Simulation summary

crystal & system & theory & remark & dissociation energy to interstitial F 8.9 Å inside the GaAs, Fermi level at the bottom of the GaAs conduction band [eV] \\
\hline
an As dangling bond (backed by two Ga and one Al) with added F near the interface of Al2O3 on As-terminated GaAs(001) & 1.0 Å into the GaAs from interface 2, the lower As-terminated (001) face of GaAs against Al2O3 & hybrid DFT (HSE06) & one site in one model; the site was built around H, so may be tight; a lower structure may be missing; the passivant doesn't stay bonded at the defect; the defect moves or rebonds away from this site; not checked against measurements & 2.04 \\